Relaxed structures from a DFT study of Ar on Mo's site at the 1/2⟨111⟩ 71° mixed dislocation in Mo (Im-3m)

They can include metastable forms and reference structures, such as a clean host or a free molecule. Learned potentials proposed many of the starting structures, and made any amorphous part.

The defect in the dipole's cell (ArMo608), relaxed in PBEsol with the first 426 atoms held:
609
Lattice="37.2058 0 -0.4518 1.2365 31.0146 0.4354 0 0 8.1315" pbc="T T T"
Mo 36.503 13.11 -0.17
Mo 32.739 15.192 -0.154
Mo 25.064 1.937 -0.149
Mo 32.927 1.933 -0.083
Mo 28.993 4.07 -0.117
Mo 36.82 4.25 -0.085
Mo 21.181 4.267 -0.144
Mo 25.13 6.333 -0.12
Mo 32.86 6.316 -0.112
Mo 17.371 6.608 -0.111
Mo 28.992 8.49 -0.117
Mo 36.648 8.634 -0.127
Mo 21.357 8.67 -0.1
Mo 32.789 10.741 -0.128
Mo 25.204 10.775 -0.101
Mo 28.992 12.929 -0.115
Mo 21.506 13.174 -0.055
Mo 25.257 15.262 -0.067
Mo 13.905 9.036 0.001
Mo 17.725 11.089 -0.047
Mo 21.602 17.72 0.013
Mo 25.364 19.785 -0.009
Mo 10.41 11.468 0.111
Mo 25.914 24.302 0.098
Mo 22.092 26.64 0.133
Mo 6.924 9.01 0.228
Mo 2.95 15.581 0.2
Mo 26.207 28.594 0.22
Mo 22.271 30.952 0.219
Mo 3.434 6.584 0.337
Mo 3.089 11.046 0.273
Mo 30.236 26.26 0.323
Mo 30.23 30.675 0.32
Mo 3.693 2.279 0.429
Mo 7.634 4.643 0.438
Mo 34.261 28.602 0.422
Mo 38.205 30.953 0.424
Mo 34.562 24.32 0.545
Mo 11.747 2.535 0.604
Mo 19.779 2.158 0.719
Mo 15.888 4.507 0.737
Mo 11.963 6.821 0.708
Mo 35.222 15.301 0.719
Mo 35.098 19.82 0.652
Mo 31.366 21.813 0.748
Mo 27.685 1.873 0.775
Mo 35.569 2.031 0.842
Mo 31.592 4.093 0.797
Mo 23.794 4.17 0.767
Mo 27.705 6.286 0.785
Mo 35.445 6.386 0.794
Mo 19.969 6.503 0.786
Mo 31.546 8.502 0.784
Mo 23.896 8.584 0.795
Mo 16.336 8.886 0.841
Mo 27.727 10.72 0.792
Mo 35.31 10.815 0.764
Mo 20.198 10.967 0.831
Mo 31.505 12.939 0.774
Mo 23.987 13.062 0.827
Mo 27.742 15.172 0.808
Mo 31.481 17.376 0.753
Mo 27.792 19.628 0.838
Mo 20.321 15.509 0.894
Mo 24.059 17.587 0.887
Mo 24.305 22.133 0.948
Mo 9.275 9.206 1.041
Mo 12.848 11.391 0.952
Mo 1.182 26.657 0.961
Mo 5.542 11.198 1.137
Mo 1.664 17.777 1.082
Mo 28.678 24.198 1.081
Mo 24.753 26.512 1.052
Mo 20.862 28.861 1.069
Mo 24.936 30.825 1.146
Mo 6.079 6.699 1.244
Mo 1.978 8.735 1.219
Mo 1.771 13.242 1.159
Mo 28.894 28.484 1.185
Mo 2.253 4.361 1.279
Mo 32.871 30.719 1.268
Mo 2.436 0.066 1.365
Mo 6.379 2.417 1.367
Mo 33.007 26.376 1.351
Mo 36.948 28.74 1.36
Mo 10.405 4.759 1.465
Mo 37.551 19.973 1.516
Mo 37.207 24.435 1.452
Mo 18.37 0.067 1.57
Mo 22.428 2.039 1.639
Mo 14.434 2.425 1.569
Mo 37.691 15.438 1.589
Mo 33.953 17.482 1.607
Mo 33.717 22.009 1.561
Mo 30.302 1.872 1.702
Mo 26.396 4.1 1.68
Mo 34.199 4.157 1.712
Mo 18.549 4.379 1.656
Mo 30.28 6.28 1.691
Mo 22.553 6.41 1.687
Mo 14.726 6.717 1.691
Mo 26.442 8.519 1.693
Mo 34.1 8.553 1.686
Mo 18.83 8.77 1.719
Mo 30.258 10.707 1.687
Mo 22.694 10.862 1.719
Mo 26.483 12.975 1.71
Mo 34.012 13.005 1.66
Mo 30.241 15.144 1.683
Mo 30.231 19.551 1.678
Mo 15.277 11.234 1.798
Mo 19.039 13.299 1.776
Mo 22.786 15.382 1.77
Mo 26.517 17.452 1.752
Mo 22.916 19.93 1.836
Mo 26.736 21.983 1.788
Mo 11.562 9.219 1.891
Mo 23.269 24.411 1.9
Mo 7.973 11.368 1.982
Mo 4.231 13.387 2.03
Mo 27.464 26.366 2.005
Mo 23.527 28.731 1.992
Mo 0.83 6.478 2.149
Mo 4.482 8.855 2.097
Mo 0.609 10.919 2.105
Mo 27.591 30.718 2.084
Mo 1.02 2.149 2.216
Mo 4.919 4.491 2.198
Mo 8.834 6.815 2.218
Mo 31.571 28.487 2.169
Mo 35.532 30.827 2.206
Mo 9.07 2.532 2.331
Mo 31.807 24.203 2.282
Mo 35.722 26.528 2.302
Mo 36.159 22.164 2.403
Mo 17.114 2.289 2.507
Mo 13.177 4.653 2.495
Mo 36.503 13.11 2.54
Mo 36.41 17.632 2.47
Mo 32.668 19.651 2.517
Mo 25.064 1.937 2.562
Mo 32.927 1.933 2.628
Mo 28.993 4.07 2.593
Mo 36.82 4.25 2.625
Mo 21.181 4.267 2.567
Mo 25.13 6.333 2.59
Mo 32.86 6.316 2.599
Mo 17.371 6.608 2.6
Mo 28.992 8.49 2.594
Mo 36.648 8.634 2.584
Mo 21.357 8.67 2.61
Mo 32.789 10.741 2.583
Mo 25.204 10.775 2.61
Mo 28.992 12.929 2.596
Mo 32.739 15.192 2.556
Mo 25.257 15.262 2.644
Mo 28.991 17.365 2.607
Mo 29.079 21.8 2.609
Mo 13.905 9.036 2.712
Mo 17.725 11.089 2.663
Mo 21.506 13.174 2.656
Mo 21.602 17.72 2.723
Mo 25.364 19.785 2.702
Mo 2.414 28.87 2.735
Mo 10.41 11.467 2.822
Mo 25.915 24.302 2.808
Mo 22.092 26.64 2.843
Mo 6.924 9.01 2.939
Mo 2.95 15.581 2.911
Mo 26.207 28.594 2.931
Mo 22.271 30.952 2.93
Mo 3.434 6.584 3.047
Mo 3.089 11.046 2.983
Mo 30.236 26.26 3.034
Mo 30.23 30.675 3.031
Mo 3.693 2.279 3.139
Mo 7.634 4.643 3.148
Mo 34.261 28.602 3.132
Mo 38.205 30.953 3.135
Mo 11.747 2.535 3.315
Mo 34.562 24.32 3.256
Mo 19.779 2.158 3.43
Mo 15.888 4.507 3.448
Mo 11.963 6.821 3.419
Mo 35.222 15.301 3.429
Mo 35.098 19.82 3.363
Mo 27.685 1.873 3.485
Mo 31.592 4.093 3.508
Mo 23.794 4.17 3.477
Mo 27.705 6.286 3.495
Mo 35.445 6.386 3.505
Mo 19.969 6.503 3.497
Mo 31.546 8.502 3.495
Mo 23.896 8.584 3.505
Mo 27.727 10.72 3.502
Mo 35.31 10.815 3.475
Mo 20.198 10.967 3.542
Mo 31.505 12.939 3.485
Mo 23.987 13.062 3.537
Mo 27.742 15.172 3.518
Mo 31.481 17.376 3.464
Mo 27.792 19.628 3.548
Mo 31.366 21.813 3.458
Mo 35.569 2.031 3.553
Mo 16.336 8.886 3.552
Mo 20.321 15.509 3.605
Mo 24.059 17.587 3.598
Mo 12.848 11.391 3.662
Mo 24.305 22.133 3.658
Mo 1.182 26.657 3.671
Mo 9.274 9.205 3.752
Mo 5.542 11.198 3.848
Mo 1.664 17.777 3.792
Mo 28.677 24.197 3.791
Mo 24.753 26.512 3.762
Mo 20.862 28.861 3.78
Mo 1.978 8.735 3.929
Mo 1.771 13.242 3.869
Mo 28.894 28.484 3.895
Mo 24.936 30.825 3.857
Mo 2.253 4.361 3.99
Mo 6.079 6.699 3.954
Mo 32.871 30.719 3.978
Mo 2.436 0.066 4.075
Mo 6.379 2.417 4.078
Mo 33.007 26.376 4.062
Mo 36.948 28.74 4.071
Mo 10.405 4.759 4.176
Mo 37.551 19.973 4.227
Mo 37.207 24.435 4.163
Mo 18.37 0.067 4.28
Mo 22.428 2.039 4.349
Mo 14.434 2.425 4.279
Mo 37.691 15.438 4.299
Mo 33.953 17.482 4.318
Mo 33.717 22.009 4.271
Mo 30.302 1.872 4.413
Mo 26.396 4.1 4.39
Mo 34.199 4.157 4.423
Mo 18.549 4.379 4.367
Mo 30.28 6.28 4.402
Mo 22.553 6.41 4.398
Mo 14.726 6.717 4.402
Mo 26.442 8.519 4.404
Mo 34.1 8.553 4.396
Mo 18.83 8.77 4.429
Mo 30.258 10.707 4.397
Mo 22.694 10.862 4.429
Mo 26.483 12.975 4.42
Mo 34.012 13.005 4.37
Mo 30.241 15.144 4.393
Mo 30.231 19.551 4.388
Mo 15.277 11.234 4.509
Mo 19.039 13.299 4.487
Mo 22.786 15.382 4.48
Mo 26.517 17.452 4.462
Mo 22.916 19.93 4.547
Mo 26.736 21.983 4.498
Mo 11.562 9.219 4.602
Mo 23.269 24.411 4.61
Mo 7.973 11.368 4.693
Mo 4.231 13.387 4.741
Mo 27.464 26.366 4.715
Mo 23.527 28.731 4.703
Mo 4.482 8.855 4.808
Mo 0.609 10.919 4.816
Mo 27.591 30.718 4.794
Mo 1.02 2.149 4.926
Mo 4.919 4.491 4.909
Mo 0.83 6.478 4.86
Mo 8.834 6.815 4.928
Mo 31.571 28.487 4.879
Mo 35.532 30.827 4.917
Mo 9.07 2.532 5.041
Mo 31.806 24.204 4.992
Mo 35.722 26.528 5.012
Mo 36.159 22.164 5.113
Mo 17.114 2.289 5.218
Mo 13.177 4.653 5.205
Mo 36.41 17.632 5.18
Mo 32.668 19.651 5.228
Mo 25.064 1.937 5.272
Mo 32.927 1.933 5.338
Mo 28.993 4.07 5.304
Mo 36.82 4.25 5.336
Mo 21.181 4.267 5.277
Mo 25.13 6.333 5.301
Mo 32.86 6.316 5.309
Mo 17.371 6.608 5.31
Mo 28.992 8.49 5.304
Mo 36.648 8.634 5.294
Mo 21.357 8.67 5.321
Mo 32.788 10.741 5.293
Mo 25.204 10.775 5.32
Mo 28.992 12.929 5.307
Mo 36.503 13.11 5.251
Mo 32.739 15.192 5.267
Mo 28.991 17.365 5.318
Mo 29.079 21.8 5.319
Mo 13.905 9.036 5.422
Mo 17.725 11.089 5.374
Mo 21.506 13.174 5.366
Mo 25.257 15.262 5.354
Mo 21.602 17.721 5.434
Mo 25.364 19.785 5.412
Mo 2.414 28.87 5.445
Mo 10.41 11.467 5.532
Mo 25.914 24.302 5.519
Mo 6.924 9.01 5.649
Mo 2.95 15.581 5.621
Mo 22.092 26.64 5.554
Mo 26.207 28.594 5.641
Mo 22.271 30.952 5.64
Mo 3.089 11.046 5.694
Mo 30.235 26.26 5.744
Mo 30.23 30.675 5.741
Mo 3.693 2.279 5.85
Mo 3.434 6.584 5.758
Mo 34.261 28.602 5.843
Mo 38.205 30.953 5.845
Mo 7.634 4.642 5.859
Mo 11.747 2.535 6.025
Mo 34.561 24.32 5.966
Mo 19.779 2.158 6.14
Mo 11.963 6.821 6.129
Mo 35.222 15.301 6.14
Mo 35.098 19.82 6.073
Mo 27.685 1.873 6.196
Mo 31.592 4.093 6.218
Mo 23.794 4.17 6.188
Mo 15.888 4.507 6.158
Mo 27.705 6.286 6.206
Mo 35.445 6.386 6.215
Mo 19.969 6.503 6.207
Mo 31.546 8.502 6.205
Mo 23.896 8.584 6.216
Mo 27.727 10.72 6.213
Mo 35.31 10.815 6.185
Mo 31.505 12.939 6.195
Mo 23.987 13.062 6.248
Mo 27.742 15.172 6.229
Mo 31.481 17.376 6.174
Mo 31.366 21.813 6.169
Mo 35.569 2.031 6.263
Mo 16.336 8.886 6.262
Mo 20.198 10.967 6.252
Mo 20.321 15.509 6.315
Mo 24.059 17.587 6.308
Mo 27.792 19.628 6.259
Mo 12.848 11.39 6.373
Mo 24.305 22.133 6.369
Mo 1.182 26.657 6.382
Mo 9.274 9.206 6.463
Mo 1.664 17.777 6.503
Mo 28.677 24.197 6.502
Mo 24.753 26.512 6.473
Mo 20.862 28.861 6.49
Mo 1.978 8.735 6.64
Mo 5.542 11.198 6.558
Mo 1.771 13.242 6.58
Mo 28.894 28.484 6.606
Mo 24.936 30.826 6.567
Mo 2.253 4.361 6.7
Mo 6.079 6.699 6.665
Mo 32.871 30.719 6.689
Mo 2.436 0.066 6.786
Mo 6.379 2.417 6.789
Mo 33.007 26.376 6.772
Mo 36.948 28.74 6.781
Mo 10.405 4.758 6.887
Mo 37.551 19.973 6.937
Mo 37.207 24.435 6.873
Mo 18.37 0.067 6.991
Mo 14.434 2.425 6.99
Mo 37.691 15.438 7.009
Mo 33.953 17.482 7.028
Mo 33.717 22.009 6.981
Mo 30.302 1.872 7.124
Mo 22.428 2.039 7.06
Mo 26.396 4.1 7.101
Mo 34.199 4.157 7.134
Mo 18.549 4.379 7.078
Mo 30.28 6.28 7.113
Mo 22.553 6.41 7.109
Mo 14.726 6.717 7.113
Mo 26.442 8.519 7.115
Mo 34.1 8.553 7.107
Mo 18.83 8.77 7.14
Mo 30.258 10.707 7.108
Mo 22.694 10.862 7.14
Mo 26.483 12.975 7.131
Mo 34.012 13.005 7.081
Mo 30.241 15.144 7.104
Mo 30.231 19.551 7.098
Mo 15.277 11.234 7.22
Mo 19.039 13.299 7.198
Mo 22.786 15.382 7.191
Mo 26.517 17.452 7.172
Mo 26.736 21.983 7.208
Mo 11.562 9.219 7.313
Mo 22.916 19.93 7.257
Mo 23.269 24.411 7.32
Mo 7.973 11.368 7.404
Mo 27.464 26.366 7.425
Mo 23.527 28.731 7.413
Mo 4.482 8.855 7.519
Mo 0.609 10.919 7.527
Mo 4.231 13.387 7.452
Mo 27.591 30.718 7.504
Mo 1.02 2.149 7.637
Mo 4.919 4.491 7.62
Mo 0.83 6.478 7.571
Mo 8.834 6.815 7.639
Mo 31.571 28.487 7.589
Mo 35.532 30.827 7.627
Mo 31.807 24.204 7.702
Mo 35.722 26.528 7.722
Mo 9.07 2.532 7.752
Mo 36.159 22.164 7.823
Mo 17.114 2.289 7.929
Mo 13.177 4.653 7.916
Mo 36.41 17.632 7.89
Mo 32.668 19.651 7.938
Mo 28.991 17.365 8.028
Mo 29.078 21.8 8.029
Mo 2.414 28.87 8.156
Mo 14.124 13.564 0.038
Mo 17.857 15.636 0.019
Mo 10.399 15.869 0.105
Mo 21.811 22.249 0.07
Mo 6.688 13.536 0.182
Mo 7.769 0.302 0.522
Mo 15.707 0.195 0.643
Mo 16.582 13.431 0.902
Mo 5.071 28.988 0.947
Mo 9.16 13.641 1.036
Mo 12.898 15.845 0.981
Mo 16.656 17.956 0.962
Mo 9.131 18.068 1.01
Mo 20.444 20.052 0.958
Mo 5.333 20.202 1.026
Mo 12.925 20.273 0.982
Mo 1.455 22.284 1.022
Mo 16.759 22.433 0.989
Mo 9.071 22.515 0.992
Mo 20.673 24.515 1.003
Mo 5.196 24.634 0.995
Mo 12.951 24.755 0.99
Mo 16.848 26.848 1.023
Mo 9.042 26.937 0.987
Mo 12.955 29.145 1.015
Mo 5.419 15.717 1.071
Mo 10.411 0.346 1.468
Mo 19.137 17.843 1.843
Mo 11.65 13.651 1.893
Mo 7.904 15.828 1.946
Mo 15.384 15.758 1.851
Mo 11.65 18.088 1.902
Mo 15.436 20.242 1.888
Mo 7.855 20.277 1.916
Mo 19.281 22.348 1.892
Mo 3.997 22.384 1.911
Ar 11.654 22.546 1.906
Mo 7.78 24.702 1.899
Mo 15.511 24.684 1.909
Mo 3.819 26.769 1.873
Mo 19.462 26.752 1.932
Mo 11.648 26.947 1.905
Mo 7.715 29.084 1.876
Mo 15.576 29.08 1.933
Mo 4.137 17.907 1.959
Mo 5.108 0.194 2.292
Mo 13.051 0.302 2.415
Mo 14.124 13.565 2.747
Mo 17.856 15.635 2.728
Mo 10.401 15.873 2.815
Mo 6.629 18.015 2.838
Mo 14.165 18.029 2.792
Mo 2.825 20.1 2.845
Mo 17.947 20.154 2.778
Mo 10.376 20.29 2.826
Mo 21.813 22.249 2.78
Mo 6.528 22.464 2.817
Mo 14.222 22.495 2.816
Mo 2.604 24.54 2.801
Mo 18.088 24.61 2.81
Mo 10.344 24.761 2.82
Mo 6.441 26.861 2.785
Mo 14.252 26.929 2.823
Mo 10.341 29.147 2.794
Mo 6.687 13.535 2.892
Mo 18.214 28.981 2.859
Mo 7.769 0.302 3.231
Mo 15.705 0.194 3.353
Mo 16.582 13.431 3.612
Mo 9.159 13.64 3.746
Mo 12.9 15.84 3.692
Mo 16.658 17.952 3.673
Mo 9.143 18.091 3.716
Mo 20.445 20.051 3.667
Mo 5.327 20.202 3.735
Mo 12.935 20.257 3.737
Mo 1.457 22.283 3.732
Mo 16.732 22.435 3.695
Mo 9.052 22.515 3.747
Mo 20.674 24.516 3.712
Mo 5.192 24.633 3.705
Mo 12.959 24.772 3.749
Mo 9.058 26.914 3.693
Mo 16.851 26.852 3.732
Mo 5.07 28.988 3.656
Mo 12.957 29.15 3.724
Mo 5.418 15.716 3.78
Mo 10.41 0.344 4.179
Mo 11.649 13.653 4.604
Mo 15.386 15.753 4.565
Mo 19.136 17.845 4.554
Mo 11.653 18.074 4.618
Mo 15.447 20.233 4.603
Mo 7.841 20.272 4.632
Mo 19.29 22.349 4.599
Mo 3.991 22.384 4.625
Mo 7.767 24.705 4.614
Mo 15.522 24.693 4.623
Mo 3.821 26.769 4.584
Mo 19.461 26.751 4.643
Mo 11.651 26.962 4.62
Mo 7.711 29.092 4.583
Mo 15.579 29.084 4.647
Mo 7.9 15.821 4.654
Mo 4.139 17.907 4.67
Mo 11.648 22.529 4.671
Mo 5.11 0.191 5.002
Mo 13.05 0.304 5.126
Mo 17.857 15.635 5.439
Mo 14.124 13.564 5.457
Mo 10.395 15.874 5.523
Mo 6.633 18.011 5.546
Mo 14.16 18.039 5.503
Mo 17.951 20.161 5.486
Mo 10.379 20.301 5.512
Mo 21.81 22.248 5.49
Mo 6.539 22.464 5.528
Mo 14.209 22.497 5.503
Mo 2.602 24.542 5.511
Mo 18.09 24.604 5.518
Mo 10.355 24.747 5.507
Mo 6.445 26.866 5.492
Mo 14.247 26.921 5.534
Mo 10.335 29.145 5.503
Mo 6.688 13.536 5.603
Mo 2.824 20.098 5.555
Mo 18.216 28.98 5.569
Mo 7.77 0.302 5.943
Mo 15.705 0.193 6.065
Mo 16.582 13.431 6.323
Mo 12.903 15.846 6.406
Mo 16.651 17.953 6.386
Mo 9.136 18.076 6.431
Mo 20.445 20.05 6.379
Mo 5.33 20.209 6.449
Mo 12.919 20.287 6.426
Mo 1.458 22.283 6.444
Mo 16.748 22.433 6.41
Mo 9.086 22.515 6.436
Mo 20.674 24.516 6.424
Mo 5.195 24.628 6.419
Mo 12.941 24.74 6.435
Mo 9.047 26.929 6.407
Mo 16.844 26.853 6.446
Mo 5.069 28.988 6.368
Mo 12.961 29.144 6.438
Mo 9.16 13.64 6.458
Mo 5.417 15.716 6.492
Mo 10.412 0.344 6.889
Mo 11.65 13.653 7.313
Mo 15.387 15.751 7.276
Mo 19.135 17.843 7.264
Mo 11.647 18.075 7.319
Mo 15.451 20.237 7.304
Mo 7.844 20.267 7.333
Mo 19.287 22.349 7.31
Mo 3.988 22.384 7.336
Mo 11.651 22.528 7.271
Mo 7.769 24.711 7.316
Mo 15.525 24.688 7.325
Mo 3.82 26.768 7.294
Mo 11.646 26.962 7.322
Mo 7.713 29.089 7.293
Mo 7.901 15.823 7.364
Mo 4.138 17.908 7.379
Mo 19.46 26.752 7.353
Mo 15.581 29.087 7.357
Mo 5.109 0.192 7.714
Mo 13.051 0.303 7.837
Mo 14.153 18.055 8.218
Mo 17.953 20.155 8.2
Mo 10.365 20.273 8.202
Mo 6.556 22.466 8.243
Mo 14.243 22.496 8.192
Mo 2.603 24.541 8.223
Mo 18.093 24.61 8.232
Mo 10.337 24.778 8.194
Mo 6.438 26.865 8.207
Mo 14.236 26.907 8.248
Mo 10.338 29.152 8.217
Mo 6.627 18.01 8.26
Mo 2.824 20.099 8.268
Mo 18.215 28.981 8.281
